DFT results

formula & symmetry & system & theory & result \\
\hline
orthorhombic Cs$_2$NaAlBi$_2$ & #72 & (010) facet & r²SCAN & γ$_{surf}$ 0.1 J m-2 \\
hexagonal Ni$_3$Cu & #194 & - & r²SCAN & total magnetic moment per atom 0.4 μ_B/atom \\